Calculated properties

DFT-PBEsol run on Σ59 (7-13)[11-2] symmetric tilt grain boundary in rock-salt MgO (remark: from thin grains and few k-points, so it can be tenths of an eV off; the two grains' band edges are offset, which narrows the gap) finished: highest occupied level minus bulk valence band maximum = 0.07 eV, lowest unoccupied level relative to the bulk conduction band minimum = -1.13 eV
DFT (r2SCAN) run on Σ53 (720)[001] symmetric tilt grain boundary in diamond-cubic Si (remark: from thin grains and few k-points, so it can be tenths of an eV off) finished: highest occupied level minus bulk valence band maximum = -0.16 eV, lowest unoccupied level relative to the bulk conduction band minimum = -0.03 eV